{"formula": "C2H6* on TiSi2(131) (C54 phase, Si/Ti termination, cell with a < b < c)", "xc": "rev-vdW-DF2", "smallest bond length between C of the adsorbate and Ti of the surface [angstrom]": 2.58, "smallest bond length between H of the adsorbate and Ti of the surface [angstrom]": 2.15, "maximum C–H bond distance in the adsorbate [angstrom]": 1.12, "C–C bond length in the adsorbate [angstrom]": 1.52}